First-principles data

We ran SevenNet-0 (machine-learned potential) on Ni<sub>3</sub>Pd<sub>3</sub>PtFe (space group Pmm2, #25) and found that its E<sub>f</sub> is 0.00 eV atom⁻¹.